crystalline Zr3TaN4 on HfO2, with 2 interfacial O atoms per nm²; r2SCAN meta-GGA (remark: a learned potential made the glass; this method failed its lab check); effective workfunction Φ_eff 3.856 eV
Pt on HfO2; r2SCAN meta-GGA (remark: a learned potential made the glass; this method failed a lab check: effective work function on HfO₂); effective workfunction Φ_eff 5.095 eV
amorphous Sc0.8Ti0.2O0.97N0.42 on SiGe; dielectric-dependent PBE0 (remark: a learned potential made the glass; this method failed its lab check); calculated insulator band gap 3.844 eV
MoP2(010)/BP(100); r2SCAN+rVV10 with HSE06 band edges (remark: this method failed a lab check: a barrier's change between two metals on one substrate); electron Schottky barrier 1.12 eV; hole Schottky barrier 0.83 eV
P63/mmc Ta2GaC(0001) on C2/c SnNb2O6(100); r2SCAN+rVV10 with HSE06 band edges (remark: this method failed a lab check: a barrier's change between two metals on one substrate); electron Schottky barrier 0.32 eV; hole Schottky barrier 2.16 eV
ScPd on 3C-SiC(110); r2SCAN meta-GGA; interfacial energy per unit area (γ_int) 1.31 J/m^2
VP(10-10) deposited on LaPd3(110); r2SCAN+rVV10; ideal work of separation (W_sep) 2.82 J/m^2; minimum atom–atom distance between film and substrate 2.29 angstrom; contact potential difference (CPD) 0.76 eV
amorphous Ca0.6Sr0.4O1 on GaN; r2SCAN with hybrid band edges (remark: a learned potential made the glass); valence-edge offset (barrier for holes from the semiconductor into the insulator) 0.538 eV
Ti2InN(0001)/SiSe2(010); r2SCAN+rVV10 with HSE06 band edges (remark: this method failed a lab check: a barrier's change between two metals on one substrate); electron Schottky barrier 1.41 eV; hole Schottky barrier 1.25 eV
largely disordered Ba3Ni on HfO2, with 2 interfacial O atoms per nm²; r2SCAN with HSE06 band edges (remark: a learned potential made the glass; doubtful); hole Schottky barrier 4.597 eV
crystalline TaZrN2 on HfSiO4, with 4.5 interfacial O atoms per nm²; r2SCAN with HSE06 band edges (remark: a learned potential made the glass; doubtful); hole Schottky barrier 3.956 eV
Ta2Te3(20-1)/YN(100); r2SCAN+rVV10 with HSE06 band edges (remark: this method failed a lab check: a barrier's change between two metals on one substrate); electron Schottky barrier 0.67 eV; hole Schottky barrier 0.39 eV
Pnma NiGe(101) on Fm-3m CaF2(111); r2SCAN+rVV10 (remark: this method failed a lab check: work of separation); ideal work of separation (W_sep) 0.33 J/m^2
largely disordered Tl3Ir on HfO2, with 4.5 interfacial O atoms per nm²; r2SCAN with HSE06 band edges (remark: a learned potential made the glass; doubtful); hole Schottky barrier 2.97 eV
3C-SiC(001) with a PtIn2 overlayer; r2SCAN meta-GGA; interfacial energy per unit area (γ_int) 0.81 J/m^2
F-43m CdTe(110) on P21/m Y2S3(10-1); r2SCAN+rVV10 with HSE06 band edges; VBM of the film relative to the substrate 0.47 eV; CBM of the film relative to the substrate -0.58 eV
Ga2AsP(110) with a ScPd overlayer; r2SCAN with HSE06 band edges (remark: this method failed its lab check); electron Schottky barrier 0.80 eV; hole Schottky barrier 1.01 eV
Ba4Sb2O(001)/Ba2ZnO3(001); r2SCAN+rVV10 with HSE06 band edges; VBM of the film relative to the substrate 3.18 eV; CBM of the film relative to the substrate -0.33 eV
Nb(110) on Pt2Si(101) (ThH2 structure); r2SCAN+rVV10 (remark: this method failed its lab check); separation work 3.95 J/m^2; work of adhesion (capped at twice the metal surface energy) 3.95 J/m^2; equilibrium wetting angle θ_eq 54 deg
Sr3Ti2O7(001)/InGaSb2(001) [zincblende (100)]; r2SCAN+rVV10 with HSE06 band edges; VBM of the film relative to the substrate -3.26 eV; CBM of the film relative to the substrate 0.08 eV
3C-SiC(110) with an OsB2 overlayer; r2SCAN meta-GGA; interfacial energy per unit area (γ_int) 2.46 J/m^2
RuAl(110) on α-MoB-structured WB(110); r2SCAN+rVV10; separation work 3.97 J/m^2; work of adhesion (capped at twice the metal surface energy) 3.97 J/m^2; equilibrium wetting angle θ_eq 62 deg; equilibrium interfacial distance d_0 1.76 angstrom
B0.8Sn0.2O1.6 on top of 4H-SiC; dielectric-dependent PBE0 (remark: a learned potential made the glass); calculated insulator band gap 6.974 eV
ZrN(100)/Cu2HgSiSe4(010); r2SCAN+rVV10 with HSE06 band edges (remark: this method failed a lab check: a barrier's change between two metals on one substrate); electron Schottky barrier 0.37 eV; hole Schottky barrier 0.67 eV
Sn(100) deposited on TbNiSb(110); r2SCAN+rVV10 (remark: this method failed a lab check: work of separation); ideal work of separation (W_sep) 1.38 J/m^2
Imma BaAg2(011) on Pbam Ca2SnO4(010); r2SCAN+rVV10; minimum atom–atom distance between film and substrate 2.42 angstrom; interfacial dipole shift -2.14 eV
junction between GaAs1−xSbx (x = 0.375) and InxGa1−xAs (x = 0.6875), coherently strained to (001)-oriented InP; HSE06+SOC; CBM of the second layer relative to the first layer -0.456 eV; VBM of the first layer relative to the second layer 0.297 eV; calculated energy gap of the first layer 0.637 eV; calculated energy gap of the second layer 0.477 eV
Cu3Au(111) on Nb2O5(111) (B-type pentoxide structure); r2SCAN+rVV10; equilibrium interfacial distance d_0 1.85 angstrom
Si(111) with an AuIn2 overlayer; r2SCAN meta-GGA; interfacial energy per unit area (γ_int) 0.70 J/m^2
Zn(0001) on W2C(101) (ζ-Fe2N structure); r2SCAN+rVV10; separation work 2.56 J/m^2; work of adhesion (capped at twice the metal surface energy) 1.15 J/m^2; equilibrium wetting angle θ_eq 0 deg; equilibrium interfacial distance d_0 1.77 angstrom
Er0.7Si0.3O1.65 on top of monolayer WS2; r2SCAN meta-GGA (remark: a learned potential made the glass; this method failed its lab check); density ρ of the insulating film 6.982 g/cm3; electronic dielectric constant of the gate insulator 3.298
hexagonal Co(0001) deposited on NaO(10-10); r2SCAN+rVV10; minimum atom–atom distance between film and substrate 1.96 angstrom; interfacial dipole shift 3.72 eV